crystal	space group	case	method	remark	result	observed
β-Si3N4	P63/m	Sb on Si's site, net spin 1 μB at charge -2 and 0 μB at charge -3	DFT (r2SCAN)	it has rearranged away from the named sites; this method missed its lab check	transition level above valence band (-2/-3) 4.61 eV; transition level below conduction band (-2/-3) 0.38 eV	-
diamond cubic elemental silicon	-	Co_Si, most favourable atomic arrangement for each defect charge	DFT (r2SCAN)	one charge would lose its carrier to a band	transition level above valence band (-1/-2) 0.86 eV; pressure coefficient of the transition level's height above the valence band (-1/-2) 9 meV/GPa; pressure coefficient of the transition level's depth below the conduction band (-1/-2) -26 meV/GPa	Si (Fd-3m): defect level below the conduction band = 0.53 eV (for Co, acceptor, Co2- level)